{"formula": "ordered W0.25Mo0.75", "sg": "P2/m", "xc": "DFT-LDA", "E_f [eV per atom]": 0.00}